crystal & space group & case & theory & surface formation energy [J m⁻²] & lab value \\
\hline
zinc-blende GaP & F-43m & (110) surface, 21.1 Å film & PET-OMAD-S (machine-learned potential) & 0.88 & surface energy 1.9 J/m² (zinc-blende, (110) face) \\